Simulation summary

W3Mo6Mn2Cr (Imm2); r2SCAN; mean distance from Mn to its 8 nearest neighbours 2.667 Å
MnFeSi8 (Cmmm); r2SCAN; mean distance from Mn to its 8 nearest neighbours 2.327 Å